DFT results

With HSE06 ΔSCF on r²SCAN+rVV10 geometries, we obtain for an N atom (in C2H6N; bonded to 2 C, and to Ge of the surface) of the adsorbed product of the step SiMe3(NMe2) → SiMe3* + NMe2* on bare Ge(100), with buckled dimers (p(2×2)) (coverage 0.78 per nm²) (remark: not checked against measurements; the product may have lower forms) a XPS chemical shift of N 1s with respect to N bonded to 2 C and one Si in gaseous (dimethylamino)trimethylsilane of -1.31 eV.
Calculations on an N atom (bonded to 3 C, and to Mo of the surface) of intact adsorbed NMe3 on 0.5 ML O(3-fold hollow)/Mo(110)-(2×1) (adsorption density 0.89 nm⁻²) with PBEsol ΔSCF on r²SCAN+rVV10 geometries (remark: not checked against measurements) yield a core-level N 1s binding-energy shift (relative to N bonded to 3 C in gaseous NMe3, after adding the adsorbate-free surface's work function) of 0.02 eV.
Calculations on a nitrogen monovacancy neighboring boron substituting for gallium in gallium nitride (GaN) (charge +1, atom: N with 1 B at 1.53 Å and 3 Ga at 2.03 to 2.04 Å, 1.5 Å from the defect) with PBEsol ΔSCF on r²SCAN geometries (remark: such values missed their lab check) yield a N 1s XPS chemical shift relative to the defect-free host of 0.85 eV.
With HSE06 ΔSCF on r²SCAN+rVV10 geometries, we obtain for an N atom (in C7H11NZr; bonded to 2 C and Zr; accepting an H bond from O) of the adsorbed product of the step O-H* + O-Zr(C5H5)(NMe2)2* → (O)2Zr(C5H5)(NMe2)* + HNMe2 (earlier: ZrCp(NMe2)3 binds at O-H and loses NMe2 as HNMe2) on a-SiO2 functionalized with OH at 4.1 groups/nm² (adsorption density 0.69 nm⁻²) (remark: not checked against measurements; one small patch, and a learned potential made the glass; the surface is metastable, as it has a lower form; the product may have lower forms) a N 1s BE shift vs. N bonded to 2 C and Zr in ZrCp(NMe2)3(g) of 0.98 eV.
With PBEsol ΔSCF on r²SCAN+rVV10 geometries, we obtain for an N atom (bonded to 2 C and Si, and to Hf of the surface) of intact adsorbed SiMe3(NMe2) on a-HfO2 functionalized with OH at 6.7 groups/nm² (adsorption density 0.84 nm⁻²) (remark: not checked against measurements; one small patch, and a learned potential made the glass) a XPS chemical shift of N 1s with respect to N bonded to 2 C and one Si in gaseous (dimethylamino)trimethylsilane of -0.35 eV.
With PBEsol ΔSCF on HSE06 geometries, we obtain for an N atom (bonded to 3 Si at 1.68 to 1.82 Å; 2.8 Å from the defect's centre; 5.1 Å into the amorphous Si3N4 from the interface at the metal face (0001) of Al0.25Ga0.75N) at an N dangling bond (backed by two Si) (charge -1; 3.2 Å into the amorphous Si3N4 from the interface at the metal face (0001) of Al0.25Ga0.75N) in a stack of Al0.25Ga0.75N/Si3N4 heterostructure formed on the polar surfaces of Al0.25Ga0.75N (remark: atoms' shifts narrowly missed their lab check; one small model of the interface; the defect has rebonded away from its first site; includes this model's interface dipole) a N 1s core-level shift (CLS) from the mean binding energy inside the Al0.25Ga0.75N in the absence of the defect of -0.18 eV, a ΔE_init(N 1s) relative to the mean binding energy inside defect-free Al0.25Ga0.75N of -0.77 eV and a core-hole screening term in the nitrogen 1s photoemission shift from the mean line inside the Al0.25Ga0.75N before the defect is introduced of 0.59 eV.
With HSE06 ΔSCF on r²SCAN+rVV10 geometries, we obtain for an N atom (in C10H31N5Ta; bonded to H, 2 C and Ta; donating an H bond to O) of reacted Ta(NMe2)5 (turned into C10H31N5Ta (with H from the slab, on Ga and O)) on a-InGaZnO4 functionalized with OH at 6.9 groups/nm² (adsorption density 0.86 nm⁻²) (remark: not checked against measurements; one small patch, and a learned potential made the glass; the surface is metastable, as it has a lower form; other products may be lower) a core-level N 1s binding-energy shift (relative to N bonded to 2 C and Ta in gaseous Ta(NMe2)5, the mean over its unlike such atoms) of 1.06 eV.
Calculations on nitrogen in an interstitial position neighboring a substitutional bismuth atom in Si (charge 0, atom: N with 3 Si at 1.72 to 1.77 Å, part of the defect) with HSE06 ΔSCF on r²SCAN geometries (remark: such values missed their lab check; one k-point can split like atoms by about 0.3 eV) yield a N 1s core-level binding energy shift relative to substitutional N on the Si site in charge state -1 of -0.50 eV.
Calculations on an N atom (bonded to 3 Si at 1.71 to 1.74 Å; 1.7 Å from the defect's centre; 0.4 Å into the amorphous Si3N4 from the interface) at a Si dangling bond (backed by three N) (charge +1; 2.0 Å into the amorphous Si3N4 from the interface) in a stack of SiO2 on Si3N4 (model 2) with HSE06 ΔSCF (remark: atoms' shifts narrowly missed their lab check; one small model of the interface) yield a defect-induced shift in the N 1s binding energy of the same atom of 1.23 eV.
Calculations on an N atom (in C4H13N2Si; bonded to 2 C and Si; accepting an H bond from O; one of 2 alike) of the adsorbed product of the step O-H* + SiH(NMe2)3 → O-SiH(NMe2)2* + HNMe2 on hydroxylated α-Al2O3(0001) slab carrying 15.3 bridging OH groups per square nanometer of surface (adsorption density 0.73 nm⁻²) with HSE06 ΔSCF on r²SCAN+rVV10 geometries (remark: not checked against measurements; the product may have lower forms) yield a ΔEB(N 1s) relative to gas-phase 3DMAS (N bound to 2 C and Si) of -0.68 eV.
Calculations on an N atom (in C8H25HfN4; bonded to 2 C and Hf; one of 2 alike) of reacted Hf(NMe2)4 (turned into C8H25HfN4 (with H from the slab, on O and Ti)) on hydroxylated anatase TiO2(001) at a terminal OH coverage of 4.7 nm⁻² (adsorption density 0.78 nm⁻²) with HSE06 ΔSCF on r²SCAN+rVV10 geometries (remark: not checked against measurements; the real surface's full reconstruction is left out; other products may be lower) yield a N 1s core-level shift with respect to N bound to 2 C and Hf in gas-phase Hf(NMe2)4 of 0.01 eV.
Calculations on an N atom (bonded to 2 C and Sn; one of 2 alike) of intact adsorbed Sn(NMe2)4 on (0001) face of ruthenium with 25% of its hcp hollows filled by oxygen in a 2×2 superstructure (adsorption density 0.99 nm⁻²) with PBEsol ΔSCF on r²SCAN+rVV10 geometries (remark: not checked against measurements; at best metastable, as a reacted form is lower; a bond of the surface opens) yield a N 1s binding energy shift with respect to N bound to 2 C and one Sn in gas-phase TDMASn after adding the work function of the adsorbate-free surface of -0.95 eV.
Calculations on antimony substituting for tin neighboring nitrogen substituting for oxygen in rutile SnO2 (space group P4_2/mnm, no. 136) (charge 0, atom: N with 1 Sb at 1.96 Å and 2 Sn at 2.03 to 2.04 Å, part of the defect) with PBEsol ΔSCF on r²SCAN geometries (remark: such values missed their lab check) yield a N 1s core-level binding energy shift relative to substitutional N on the O site in charge state -1 of 0.84 eV.
With PBEsol ΔSCF on r²SCAN+rVV10 geometries, we obtain for an N atom (in C6H18HfN3; bonded to 2 C and Hf; one of 3 alike) of the adsorbed product of the step N-H* + Hf(NMe2)4 → N-Hf(NMe2)3* + HNMe2 on β-Si3N4(10-10) surface with 4.5 NH2 and 4.5 NH groups per nm² (adsorption density 0.76 nm⁻²) (remark: not checked against measurements; the product may have lower forms) a N 1s core-level shift with respect to N bound to 2 C and Hf in gas-phase Hf(NMe2)4 of -1.44 eV.
With RPBE ΔSCF on r²SCAN+rVV10 geometries, we obtain for an N atom (bonded to 3 Ir of the surface) of adsorbed atomic N on Ir(111)-(2×2) with 0.25 ML of O in fcc sites (adsorption density 0.98 nm⁻²) (remark: not checked against measurements) a work-function-corrected N 1s binding energy shift vs. N with 3 bonded H neighbours in NH3 vapour (Φ of the adsorbate-free surface added) of -2.83 eV.
With PBEsol ΔSCF on r²SCAN geometries, we obtain for an oxygen monovacancy neighboring nitrogen substituting for oxygen in monoclinic Ga2O3 (charge -1, on the O site with 3 Ga at 1.84 to 1.94 Å and the O site with 4 Ga at 1.87 to 2.07 Å, atom: N with 4 Ga at 1.86 to 1.98 Å, part of the defect) (remark: such values missed their lab check) a N 1s core-level binding energy shift relative to substitutional N on the O site in charge state -1 of 0.24 eV.